Simulation summary

Crystal	Space group	Functional	Result
Ba₃Hf₂GeO₉	R3̄m	r2SCANh	calculated E_g^dir 5.04 eV; ρ 7.77 g/cm3; decomposition energy (negative if stable) 16 meV/atom
NaCaAlF₆	P6̄c2	HSE06	calculated E_g^dir 9.28 eV